Computed values

Within r2SCAN, Sc$_4$PAsBi$_2$ (space group P2/m) is found to have a mean atomic volume of 23.1 Å3/atom. Within MS0, CaK$_2$IBr$_3$ (space group Cm) (+3% [010] uniaxial strain) is found to have a mean atomic volume of 36.3 Å3/atom.